| Crystal | Symmetry | Theory | Remark | Energy of mixing ΔE_mix (reference states: AuGaTe₂ and AuGaSe₂, both in space group I4̄2d) [meV/atom] |
|---|---|---|---|---|
| Au₂Ga₂Te₃Se | C2 | PBEsol | doubtful: the cell and its end members may not have kept one structure | 7.667 |